Relaxed structures from a DFT study of dicobalt hexacarbonyl tert-butylacetylene adsorbed on Ge(100)-(2×1), with one OH and one H on each dimer, and every OH on the same side of the row

They can include metastable forms and reference structures, such as a clean host or a free molecule. Learned potentials proposed many of the starting structures, and made any amorphous part.

A slab (C12Co2Ge56H34O10), relaxed in r2SCAN+rVV10 with the first 32 atoms held:
114
Lattice="11.3135 0 0 0 11.3135 0 0 0 35" pbc="T T F"
H 3.679 0.85 5.012
H 9.329 0.845 5
H 4.81 1.982 5.005
H 10.466 1.981 5.005
H 0.845 3.673 5
H 6.507 3.678 5.011
H 1.98 4.81 5.005
H 7.639 4.811 5.005
H 3.673 6.502 5
H 9.335 6.507 5.012
H 4.809 7.638 5.005
H 10.467 7.639 5.005
H 0.85 9.335 5.012
H 6.502 9.33 5
H 1.982 10.467 5.005
H 7.637 10.466 5.005
Ge 2.828 0 5.94
Ge 8.485 0 5.94
Ge 0 2.828 5.94
Ge 5.657 2.828 5.94
Ge 2.828 5.657 5.94
Ge 8.485 5.657 5.94
Ge 0 8.485 5.94
Ge 5.657 8.485 5.94
Ge 1.414 1.414 7.354
Ge 7.071 1.414 7.354
Ge 4.243 4.243 7.354
Ge 9.899 4.243 7.354
Ge 1.414 7.071 7.354
Ge 7.071 7.071 7.354
Ge 4.243 9.899 7.354
Ge 9.899 9.899 7.354
Ge 11.289 0.017 8.76
Ge 8.495 2.802 8.762
Ge 2.809 2.854 8.759
Ge 0.026 5.648 8.761
Ge 5.633 5.676 8.76
Ge 2.84 8.456 8.761
Ge 8.467 8.509 8.762
Ge 5.687 11.3 8.759
Ge 4.264 1.436 10.084
Ge 7.051 4.231 10.095
Ge 9.913 7.088 10.098
Ge 1.399 9.884 10.092
Ge 9.884 1.399 10.248
Ge 1.421 4.254 10.247
Ge 4.235 7.061 10.251
Ge 7.079 9.906 10.252
Ge 8.51 5.628 11.416
Ge 2.87 11.285 11.396
Ge 5.636 2.849 11.513
Ge 11.292 8.51 11.515
Ge 11.307 2.827 11.663
Ge 2.83 5.655 11.734
Ge 5.658 8.483 11.68
Ge 8.479 11.311 11.743
Ge 1.514 1.33 12.872
Ge 7.165 6.984 12.919
Ge 6.987 1.492 13.038
Ge 9.83 4.295 12.985
Ge 1.337 7.145 13.028
Ge 4.188 9.974 12.988
Ge 4.291 4.185 13.111
Ge 9.945 9.84 13.121
Ge 0.601 10.845 14.222
Ge 5.127 0.509 14.286
Ge 3.304 2.242 14.258
Ge 7.99 3.34 14.286
Ge 6.255 5.161 14.25
Ge 10.792 6.138 14.254
Ge 8.985 7.886 14.281
Ge 2.329 9.021 14.251
H 5.476 0.112 15.729
H 8.376 2.997 15.732
H 11.147 5.705 15.68
H 2.732 8.709 15.701
O 0.477 0.364 15.819
O 2.656 2.559 15.901
O 6.058 5.944 15.869
O 8.418 8.189 15.959
H 1.918 1.946 16.056
H 7.695 7.572 16.156
H 1.769 6.753 16.409
H 5.761 5.326 16.548
H 0.07 11.136 16.505
H 4.413 7.836 17.398
O 0.075 3.135 17.49
C 1.653 6.658 17.477
O 10.745 9.567 17.629
O 4.407 4.215 17.828
O 9.136 5.505 17.791
H 2.576 9.635 17.842
C 0.767 3.916 17.953
C 10.067 6.076 18.127
C 11.037 8.547 18.065
C 3.373 4.57 18.174
C 4.517 7.759 18.482
C 2.151 7.099 18.643
Co 1.815 5.164 18.691
H 4.892 6.764 18.722
Co 0.179 6.99 18.699
H 5.265 8.485 18.808
C 2.747 9.478 18.909
C 3.185 8.034 19.199
H 3.529 10.168 19.234
H 1.83 9.723 19.449
C 1.84 4.81 20.438
C 11.217 7.184 20.451
C 3.367 7.848 20.704
H 3.719 6.842 20.933
H 4.105 8.56 21.08
H 2.432 8.016 21.241
O 1.85 4.597 21.561
O 11.043 7.319 21.572

A slab (C12Co2Ge56H34O10), relaxed in r2SCAN+rVV10 with the first 32 atoms held:
114
Lattice="11.3135 0 0 0 11.3135 0 0 0 35" pbc="T T F"
H 3.679 0.85 5.012
H 9.329 0.845 5
H 4.81 1.982 5.005
H 10.466 1.981 5.005
H 0.845 3.673 5
H 6.507 3.678 5.011
H 1.98 4.81 5.005
H 7.639 4.811 5.005
H 3.673 6.502 5
H 9.335 6.507 5.012
H 4.809 7.638 5.005
H 10.467 7.639 5.005
H 0.85 9.335 5.012
H 6.502 9.33 5
H 1.982 10.467 5.005
H 7.637 10.466 5.005
Ge 2.828 0 5.94
Ge 8.485 0 5.94
Ge 0 2.828 5.94
Ge 5.657 2.828 5.94
Ge 2.828 5.657 5.94
Ge 8.485 5.657 5.94
Ge 0 8.485 5.94
Ge 5.657 8.485 5.94
Ge 1.414 1.414 7.354
Ge 7.071 1.414 7.354
Ge 4.243 4.243 7.354
Ge 9.899 4.243 7.354
Ge 1.414 7.071 7.354
Ge 7.071 7.071 7.354
Ge 4.243 9.899 7.354
Ge 9.899 9.899 7.354
Ge 11.29 0.017 8.761
Ge 8.496 2.799 8.758
Ge 2.81 2.852 8.761
Ge 0.029 5.645 8.76
Ge 5.633 5.676 8.76
Ge 2.84 8.457 8.76
Ge 8.467 8.509 8.762
Ge 5.685 11.303 8.761
Ge 4.259 1.433 10.094
Ge 7.052 4.224 10.089
Ge 9.915 7.086 10.093
Ge 1.4 9.884 10.093
Ge 9.885 1.4 10.248
Ge 4.235 7.065 10.25
Ge 1.422 4.25 10.25
Ge 7.082 9.912 10.251
Ge 8.516 5.618 11.404
Ge 2.863 11.282 11.411
Ge 5.639 2.849 11.513
Ge 11.293 8.507 11.511
Ge 8.481 0.002 11.745
Ge 11.307 2.822 11.668
Ge 2.833 5.656 11.733
Ge 5.658 8.491 11.675
Ge 1.504 1.325 12.893
Ge 7.16 6.973 12.89
Ge 6.985 1.495 13.045
Ge 9.827 4.29 12.988
Ge 1.341 7.146 13.024
Ge 4.188 9.972 13
Ge 4.298 4.19 13.108
Ge 9.955 9.846 13.116
Ge 8.986 7.864 14.227
Ge 0.612 10.822 14.246
Ge 5.121 0.516 14.294
Ge 3.3 2.257 14.258
Ge 7.978 3.353 14.289
Ge 6.242 5.175 14.259
Ge 10.802 6.134 14.252
Ge 2.34 8.999 14.266
H 5.471 0.119 15.738
H 8.372 3.008 15.733
H 11.136 5.731 15.694
H 2.736 8.654 15.71
O 0.425 0.288 15.865
O 2.656 2.627 15.888
O 5.92 5.837 15.905
O 8.2 8.005 15.851
H 1.929 2.015 16.084
H 6.566 6.544 16.074
H 8.807 8.292 16.543
H 3.574 6.482 16.561
H 0.503 10.97 16.59
O 11.227 8.333 17.097
H 4.596 3.884 17.549
C 3.296 6.577 17.6
C 0.585 7.606 17.685
O 0.521 3.941 17.878
O 6.261 8.644 18.127
O 2.201 10.426 18.056
C 0.98 4.951 18.15
H 3.171 3.341 18.431
C 5.194 8.381 18.443
C 2.746 9.469 18.375
C 4.202 3.672 18.543
H 6.178 5.569 18.544
Co 1.635 6.515 18.607
C 3.544 6.024 18.792
Co 3.557 7.991 18.923
H 4.776 2.853 18.982
C 4.309 4.911 19.444
C 5.786 5.327 19.534
H 6.368 4.498 19.941
H 5.914 6.19 20.191
C 1.087 6.582 20.3
C 3.666 8.145 20.698
H 2.74 4.247 20.789
C 3.773 4.595 20.839
H 4.374 3.808 21.297
O 0.751 6.642 21.39
H 3.81 5.47 21.49
O 3.768 8.245 21.831

A slab (C12Co2Ge56H34O10), relaxed in r2SCAN+rVV10 with the first 32 atoms held:
114
Lattice="11.3135 0 0 0 11.3135 0 0 0 35" pbc="T T F"
H 3.679 0.85 5.012
H 9.329 0.845 5
H 4.81 1.982 5.005
H 10.466 1.981 5.005
H 0.845 3.673 5
H 6.507 3.678 5.011
H 1.98 4.81 5.005
H 7.639 4.811 5.005
H 3.673 6.502 5
H 9.335 6.507 5.012
H 4.809 7.638 5.005
H 10.467 7.639 5.005
H 0.85 9.335 5.012
H 6.502 9.33 5
H 1.982 10.467 5.005
H 7.637 10.466 5.005
Ge 2.828 0 5.94
Ge 8.485 0 5.94
Ge 0 2.828 5.94
Ge 5.657 2.828 5.94
Ge 2.828 5.657 5.94
Ge 8.485 5.657 5.94
Ge 0 8.485 5.94
Ge 5.657 8.485 5.94
Ge 1.414 1.414 7.354
Ge 7.071 1.414 7.354
Ge 4.243 4.243 7.354
Ge 9.899 4.243 7.354
Ge 1.414 7.071 7.354
Ge 7.071 7.071 7.354
Ge 4.243 9.899 7.354
Ge 9.899 9.899 7.354
Ge 11.29 0.019 8.762
Ge 8.497 2.801 8.761
Ge 2.81 2.852 8.759
Ge 0.03 5.644 8.759
Ge 5.632 5.676 8.761
Ge 2.838 8.46 8.763
Ge 8.466 8.509 8.758
Ge 5.683 11.302 8.76
Ge 4.258 1.434 10.091
Ge 7.053 4.228 10.092
Ge 9.916 7.088 10.086
Ge 1.4 9.891 10.099
Ge 1.424 4.25 10.249
Ge 7.079 9.908 10.246
Ge 9.889 1.403 10.251
Ge 4.228 7.06 10.25
Ge 8.519 5.628 11.402
Ge 2.861 11.294 11.42
Ge 5.635 2.849 11.511
Ge 11.29 8.506 11.506
Ge 0.001 2.827 11.675
Ge 2.829 5.651 11.74
Ge 5.654 8.486 11.67
Ge 8.481 11.311 11.736
Ge 1.512 1.339 12.919
Ge 7.169 6.989 12.889
Ge 6.987 1.487 13.03
Ge 9.836 4.304 12.985
Ge 1.328 7.142 13.023
Ge 4.19 9.97 12.994
Ge 4.299 4.185 13.113
Ge 9.947 9.842 13.107
Ge 6.275 5.167 14.224
Ge 2.327 9.007 14.24
Ge 0.598 10.824 14.235
Ge 5.134 0.505 14.29
Ge 3.321 2.253 14.286
Ge 7.992 3.339 14.265
Ge 10.775 6.162 14.259
Ge 8.965 7.905 14.265
H 5.495 0.107 15.731
H 8.368 3.009 15.718
H 11.117 5.755 15.7
H 2.711 8.674 15.689
O 3.01 5.699 15.842
O 6.166 5.956 15.847
O 0.435 0.249 15.879
O 2.727 2.587 15.95
O 8.359 8.219 15.924
H 7.644 7.589 16.108
H 2.022 1.955 16.156
H 5.855 5.354 16.534
H 0.116 10.924 16.526
C 2.45 6.02 16.785
H 4.481 7.937 17.043
O 0.066 8.774 17.209
C 0.679 7.898 17.623
H 2.705 9.672 17.689
H 5.662 8.998 17.816
C 4.971 8.17 17.99
O 5.042 4.38 18.144
Co 1.575 6.54 18.25
H 5.561 7.301 18.288
C 0.203 5.404 18.424
O 10.632 4.693 18.547
H 3.89 10.642 18.562
C 3.192 9.806 18.655
C 4.263 4.848 18.844
C 3.96 8.54 19.071
C 2.966 7.441 19.309
H 2.435 10.071 19.396
Co 3.061 5.57 19.928
C 1.905 7.128 20.069
H 5.362 9.675 20.259
C 2.003 4.228 20.45
C 4.699 8.818 20.389
H 5.309 7.963 20.683
O 1.326 3.375 20.793
H 1.273 7.512 20.854
H 3.999 9.041 21.197
C 3.987 5.741 21.403
O 4.572 5.827 22.382

A slab (C12Co2Ge56H34O10), relaxed in r2SCAN+rVV10 with the first 32 atoms held:
114
Lattice="11.3135 0 0 0 11.3135 0 0 0 35" pbc="T T F"
H 3.679 0.85 5.012
H 9.329 0.845 5
H 4.81 1.982 5.005
H 10.466 1.981 5.005
H 0.845 3.673 5
H 6.507 3.678 5.011
H 1.98 4.81 5.005
H 7.639 4.811 5.005
H 3.673 6.502 5
H 9.335 6.507 5.012
H 4.809 7.638 5.005
H 10.467 7.639 5.005
H 0.85 9.335 5.012
H 6.502 9.33 5
H 1.982 10.467 5.005
H 7.637 10.466 5.005
Ge 2.828 0 5.94
Ge 8.485 0 5.94
Ge 0 2.828 5.94
Ge 5.657 2.828 5.94
Ge 2.828 5.657 5.94
Ge 8.485 5.657 5.94
Ge 0 8.485 5.94
Ge 5.657 8.485 5.94
Ge 1.414 1.414 7.354
Ge 7.071 1.414 7.354
Ge 4.243 4.243 7.354
Ge 9.899 4.243 7.354
Ge 1.414 7.071 7.354
Ge 7.071 7.071 7.354
Ge 4.243 9.899 7.354
Ge 9.899 9.899 7.354
Ge 11.295 0.022 8.759
Ge 2.804 2.848 8.757
Ge 8.511 2.816 8.762
Ge 0.012 5.631 8.76
Ge 5.64 5.679 8.761
Ge 2.856 8.472 8.762
Ge 8.462 8.504 8.759
Ge 5.67 11.286 8.76
Ge 4.227 1.403 10.088
Ge 7.087 4.259 10.098
Ge 9.886 7.061 10.092
Ge 1.428 9.915 10.093
Ge 9.906 1.418 10.249
Ge 1.406 4.234 10.246
Ge 7.061 9.886 10.248
Ge 4.254 7.078 10.252
Ge 5.679 2.802 11.415
Ge 0.029 8.459 11.419
Ge 2.816 0.018 11.502
Ge 8.472 5.681 11.508
Ge 0.003 2.825 11.726
Ge 2.828 5.656 11.675
Ge 5.66 8.483 11.739
Ge 8.482 11.306 11.676
Ge 4.331 4.16 12.918
Ge 9.987 9.809 12.921
Ge 7.003 1.472 12.985
Ge 9.83 4.317 13.019
Ge 1.358 7.137 12.992
Ge 4.166 9.976 13.029
Ge 1.475 1.36 13.091
Ge 7.132 7.015 13.111
Ge 3.433 2.33 14.245
Ge 7.957 3.333 14.233
Ge 0.505 10.734 14.241
Ge 5.165 0.51 14.281
Ge 6.157 5.072 14.26
Ge 10.834 6.163 14.268
Ge 9.1 7.976 14.26
Ge 2.312 8.986 14.278
H 5.544 0.162 15.728
H 8.277 2.951 15.68
H 11.239 5.831 15.71
H 2.659 8.608 15.726
O 3.219 3.1 15.868
O 5.626 5.377 15.947
O 8.937 8.7 15.911
O 11.226 11.114 15.9
H 4.897 4.774 16.158
H 10.592 10.429 16.163
H 9.723 1.601 16.629
H 3.056 2.46 16.571
H 8.704 8.033 16.567
H 0.584 3.768 17.029
O 8.803 5.592 17.211
H 1.264 1.338 17.662
C 9.634 1.877 17.668
O 5.824 2.514 17.78
C 8.731 4.609 17.8
C 0.711 4.041 18.079
C 6.88 2.751 18.15
H 1.741 4.377 18.217
H 0.049 4.879 18.308
O 6.768 10.769 18.47
C 1.417 1.718 18.676
C 10.355 2.348 18.692
Co 8.537 3.12 18.693
H 2.438 2.094 18.784
O 10.977 9.877 18.844
C 7.723 11.308 18.793
C 0.422 2.845 18.999
C 10.31 10.792 19.009
Co 9.23 0.833 19.252
H 1.301 0.881 19.368
C 8.409 3.759 20.354
C 0.569 3.262 20.459
H 1.588 3.608 20.65
H 11.198 4.075 20.706
C 9.254 0.954 21.032
H 0.365 2.425 21.128
O 8.329 4.169 21.417
O 9.277 1.034 22.171

A slab (C12Co2Ge56H34O10), relaxed in r2SCAN+rVV10 with the first 32 atoms held:
114
Lattice="11.3135 0 0 0 11.3135 0 0 0 35" pbc="T T F"
H 3.679 0.85 5.012
H 9.329 0.845 5
H 4.81 1.982 5.005
H 10.466 1.981 5.005
H 0.845 3.673 5
H 6.507 3.678 5.011
H 1.98 4.81 5.005
H 7.639 4.811 5.005
H 3.673 6.502 5
H 9.335 6.507 5.012
H 4.809 7.638 5.005
H 10.467 7.639 5.005
H 0.85 9.335 5.012
H 6.502 9.33 5
H 1.982 10.467 5.005
H 7.637 10.466 5.005
Ge 2.828 0 5.94
Ge 8.485 0 5.94
Ge 0 2.828 5.94
Ge 5.657 2.828 5.94
Ge 2.828 5.657 5.94
Ge 8.485 5.657 5.94
Ge 0 8.485 5.94
Ge 5.657 8.485 5.94
Ge 1.414 1.414 7.354
Ge 7.071 1.414 7.354
Ge 4.243 4.243 7.354
Ge 9.899 4.243 7.354
Ge 1.414 7.071 7.354
Ge 7.071 7.071 7.354
Ge 4.243 9.899 7.354
Ge 9.899 9.899 7.354
Ge 11.295 0.023 8.762
Ge 2.805 2.847 8.762
Ge 8.515 2.816 8.759
Ge 0.012 5.626 8.759
Ge 5.638 5.68 8.762
Ge 2.857 8.473 8.758
Ge 8.461 8.505 8.761
Ge 5.666 11.287 8.76
Ge 4.225 1.4 10.097
Ge 7.09 4.259 10.091
Ge 9.886 7.055 10.089
Ge 1.433 9.916 10.092
Ge 4.247 7.079 10.249
Ge 7.057 9.891 10.248
Ge 9.911 1.426 10.251
Ge 1.4 4.23 10.252
Ge 5.696 2.795 11.409
Ge 0.042 8.444 11.406
Ge 2.804 0.023 11.515
Ge 8.469 5.68 11.507
Ge 8.482 0.002 11.668
Ge 0.001 2.825 11.747
Ge 2.821 5.657 11.675
Ge 5.649 8.487 11.734
Ge 4.34 4.159 12.888
Ge 9.996 9.809 12.875
Ge 7.012 1.473 13.001
Ge 9.817 4.321 13.032
Ge 1.356 7.135 13.011
Ge 4.157 9.975 13.032
Ge 1.468 1.357 13.125
Ge 7.118 7.018 13.099
Ge 3.451 2.342 14.23
Ge 9.084 8.002 14.222
Ge 5.161 0.51 14.274
Ge 7.949 3.342 14.265
Ge 6.139 5.082 14.255
Ge 10.807 6.176 14.278
Ge 2.304 8.992 14.29
Ge 0.475 10.716 14.257
H 5.53 0.175 15.727
H 8.295 2.966 15.714
H 11.165 5.851 15.741
H 2.656 8.608 15.736
O 0.211 2.813 15.751
O 8.932 8.823 15.834
O 3.359 3.143 15.852
O 5.553 5.424 15.914
O 11.099 10.978 15.901
H 10.372 10.342 16.024
H 4.846 4.793 16.121
H 3.116 2.512 16.538
H 8.629 8.247 16.544
C 10.992 2.613 16.743
O 2.387 0.634 17.232
O 8.018 0.437 17.546
C 8.839 1.176 17.832
H 1.799 4.056 17.894
C 1.582 0.665 18.049
Co 10.135 2.328 18.275
C 9.176 3.791 18.357
O 8.537 4.739 18.394
H 2.849 3.005 18.866
C 2.228 3.903 18.886
O 10.086 9.623 18.872
H 11.266 5.367 19.041
H 2.879 4.753 19.104
C 10.693 10.573 19.058
Co 0.35 0.736 19.322
C 0.183 2.669 19.645
C 1.14 3.783 19.951
C 0.35 5.099 20.021
C 10.448 2.005 20.16
H 1.012 5.904 20.349
C 1.248 0.217 20.732
H 10.834 5.027 20.726
H 9.813 1.958 21.031
H 2.39 2.602 21.29
C 1.784 3.508 21.318
H 2.435 4.341 21.59
O 1.818 11.166 21.655
H 1.025 3.395 22.095

A slab (C12Co2Ge56H34O10), relaxed in r2SCAN+rVV10 with the first 32 atoms held:
114
Lattice="11.3135 0 0 0 11.3135 0 0 0 35" pbc="T T F"
H 3.679 0.85 5.012
H 9.329 0.845 5
H 4.81 1.982 5.005
H 10.466 1.981 5.005
H 0.845 3.673 5
H 6.507 3.678 5.011
H 1.98 4.81 5.005
H 7.639 4.811 5.005
H 3.673 6.502 5
H 9.335 6.507 5.012
H 4.809 7.638 5.005
H 10.467 7.639 5.005
H 0.85 9.335 5.012
H 6.502 9.33 5
H 1.982 10.467 5.005
H 7.637 10.466 5.005
Ge 2.828 0 5.94
Ge 8.485 0 5.94
Ge 0 2.828 5.94
Ge 5.657 2.828 5.94
Ge 2.828 5.657 5.94
Ge 8.485 5.657 5.94
Ge 0 8.485 5.94
Ge 5.657 8.485 5.94
Ge 1.414 1.414 7.354
Ge 7.071 1.414 7.354
Ge 4.243 4.243 7.354
Ge 9.899 4.243 7.354
Ge 1.414 7.071 7.354
Ge 7.071 7.071 7.354
Ge 4.243 9.899 7.354
Ge 9.899 9.899 7.354
Ge 11.295 0.023 8.762
Ge 2.806 2.847 8.763
Ge 8.514 2.816 8.758
Ge 0.013 5.627 8.76
Ge 5.636 5.681 8.76
Ge 2.855 8.473 8.759
Ge 8.462 8.505 8.761
Ge 5.667 11.287 8.761
Ge 4.228 1.402 10.098
Ge 7.086 4.258 10.086
Ge 9.887 7.056 10.09
Ge 1.432 9.917 10.093
Ge 9.91 1.426 10.25
Ge 4.244 7.077 10.249
Ge 7.059 9.891 10.248
Ge 1.402 4.229 10.253
Ge 5.698 2.798 11.414
Ge 0.042 8.446 11.41
Ge 2.809 0.022 11.515
Ge 8.465 5.675 11.498
Ge 8.482 0.006 11.671
Ge 11.31 2.828 11.745
Ge 2.822 5.653 11.68
Ge 5.648 8.486 11.727
Ge 4.341 4.155 12.899
Ge 9.994 9.813 12.882
Ge 7.014 1.478 13.006
Ge 9.81 4.323 13.027
Ge 1.354 7.131 13.012
Ge 4.162 9.971 13.031
Ge 1.464 1.355 13.118
Ge 7.113 7.013 13.086
Ge 3.449 2.329 14.23
Ge 9.074 8 14.208
Ge 5.168 0.503 14.277
Ge 7.959 3.338 14.283
Ge 6.147 5.079 14.26
Ge 10.795 6.181 14.265
Ge 2.315 8.981 14.288
Ge 0.491 10.706 14.251
H 5.541 0.17 15.729
O 0 2.963 15.734
H 8.306 2.959 15.732
H 11.124 5.866 15.728
H 2.663 8.608 15.735
O 3.344 3.141 15.845
O 8.9 8.784 15.837
O 5.575 5.444 15.922
O 11.165 10.987 15.911
H 4.853 4.833 16.134
H 10.436 10.365 16.069
H 2.888 2.632 16.528
H 8.504 8.207 16.498
C 0.348 2.565 16.748
O 2.104 5.773 17.113
H 9.922 4.438 17.673
O 2.935 11.256 17.658
C 2.143 0.72 17.932
C 2.14 4.963 17.916
Co 0.872 1.912 18.318
H 10.855 5.753 18.407
C 10.917 0.728 18.577
C 10.06 5.026 18.583
H 9.133 5.572 18.771
O 10.116 11.252 18.771
O 4.829 2.445 18.989
H 9.014 2.573 19.097
C 3.813 2.961 19.071
Co 2.22 3.751 19.229
C 0.328 3.336 19.557
C 10.385 4.127 19.775
C 9.223 3.147 20.001
C 1.131 2.445 20.164
H 8.32 3.704 20.259
C 2.59 4.793 20.584
H 9.444 2.451 20.812
H 0.045 5.729 20.885
C 10.571 4.989 21.032
H 1.252 1.899 21.086
H 9.643 5.521 21.251
O 2.854 5.454 21.479
H 10.828 4.374 21.897
